First-principles data

Task: estimate the DFT (r2SCAN) result for V3W6Mo2 (C2/m).
Answer: bulk modulus B_0 280 GPa

Q: What does DFT (r2SCAN) give for Er5P4Se (Immm)?
A: The bulk modulus B_0 is 95 GPa.